[HSE06 on r2SCAN geometries] Si (space group Fd-3m), interstitial Mo at the Frank partial of interstitial type, Burgers vector 1/3⟨111⟩, line along ⟨110⟩, fault plane (111), core structure: 5/7 ring, with every atom fourfold, one defect per 15.4 Å of line (remark: the same calculation in r2SCAN missed its lab check): defect–dislocation interaction energy at defect charge q = 0, with attraction counted as positive = 0.86 eV, defect–dislocation interaction energy at defect charge q = +1, with attraction counted as positive = 0.85 eV
[HSE06 on r2SCAN geometries] amorphous 4:2:3 indium-gallium-zinc oxide, In atom (bonded to 6 O; to 5 O without the defect; 2.81 Å from the defect) at interstitial H (charge -1; as a hydroxyl; nearest metals Zn at 2.7 Å, Ga at 2.7 Å, Zn at 2.7 Å, In at 2.8 Å and In at 3.0 Å) (remark: such values missed their lab check, which had only other elements; a learned potential made the glass; metals trap two of the electrons, and in HSE06 such forms are almost never as stable as charge +1; includes a lasting rearrangement of the glass; the sign means little, as η is near 1): ¹¹⁵In C_Q = -142 MHz
[DFT-HSE06] beta-Ga2O3 (space group C2/m), N on O's site, charge 0, spin 1/2, on the O site with 3 Ga at a mean 1.87 Å, about Cs symmetry, nucleus: N with 3 Ga at 1.88 to 1.96 Å, part of the defect and with the most spin: isotropic hyperfine parameter A_iso of ¹⁴N = 33.7 MHz, nitrogen-14 anisotropic hyperfine parameter (A∥ − a)/2 = 41.4 MHz, e²Qq/h (¹⁴N) = 4.25 MHz, asymmetry parameter of the electric-field-gradient (EFG) tensor = 0.06, Voronoi spin population of the atom = 0.886 electrons, local s-channel spin population (PAW-sphere projection) = 0.023 electrons
[LDA + Kubo-Greenwood on PBEsol geometries] Al3Ru2 (space group I4/mmm, No. 139), ruthenium atoms randomly occupying aluminum lattice sites, 6.0 per 100 lattice sites, or 10% of the Al sites, atoms at rest, averaged over directions (remark: not checked against measurements; over 15% unsure, as the sampled cells differ; run without spin, though such a defect may be magnetic): electrical resistivity in the T → 0 limit = 175 μΩ·cm, ratio of residual resistivity ρ0 to defect content = 29 μΩ cm per % of sites